Simulation summary

According to DFT-PBEsol, BaAl2HfO6 in R32 has a cell volume per atom of 10.8 Å^3/atom.